15R-zinc sulfide, [11-20] axis strained uniaxially by -3.6% by PBEsol → harmonic mean of the directional hole effective masses 0.416 m_0, strain-induced change in total energy 7.981 meV/atom, tension-positive uniaxial stress -3.584 GPa; vs observed: unstrained ZnS (phase not stated): hole mass 0.58 m_e (300 K, zincblende and wurtzite not distinguished)